Simulation summary

BiAlB2S6 (space group P1) was studied in r2SCAN+rVV10, where its static relative permittivity equals 8.0.

MgF2 (space group I4_1/amd) was studied in r2SCAN+rVV10, where its static relative permittivity equals 4.3. Experimentally, MgF2 (phase not stated) has a static permittivity of 5.5 (radar frequency).

Within r2SCAN+rVV10, K2MoSe4 (space group P21/m) is found to have a static relative permittivity of 8.2.

dolomite-type BaSn(BO3)2 was studied in r2SCAN+rVV10, where its static relative permittivity equals 10.2. Experimentally, it has a static permittivity of 8.5 (ceramic, commercial LTCC product).

RbTaOCl4 (space group Pmn2_1) was studied in r2SCAN+rVV10, where its static relative permittivity equals 7.4.

La2BeO4 (space group Pnma) was studied in r²SCAN, where its static relative permittivity equals 20.5.

Na2TaSbO6 (space group P21/c) was studied in r²SCAN, where its static relative permittivity equals 44.0.

Within r2SCAN+rVV10, Cs6PtTe2 (space group P-62m) is found to have a static relative permittivity of 9.2.

Pb2HgS2I2 (space group C2/m) was studied in r2SCAN+rVV10, where its static relative permittivity equals 25.7.

Within r2SCAN+rVV10, Ac2CdSe4 (space group Fd-3m) is found to have a static relative permittivity of 14.2.

Within r2SCAN+rVV10, UV2O8 (space group C2/m) is found to have a static relative permittivity of 67.8.

Within r²SCAN, PrBiO3 (space group Pnma) is found to have a static relative permittivity of 27.4.

α-PbO2-type SnO2 was studied in r2SCAN+rVV10, where its static relative permittivity equals 11.6. In experiments on SnO2 (P42/mnm), the static permittivity is 12.6.

KLuF4 (space group Cmcm) was studied in r²SCAN, where its static relative permittivity equals 7.1.

Within r²SCAN, KBaCoH6 (space group F-43m) is found to have a static relative permittivity of 7.6.

Within r²SCAN, K2Si4O9 (space group P6_3/m) is found to have a static relative permittivity of 7.0.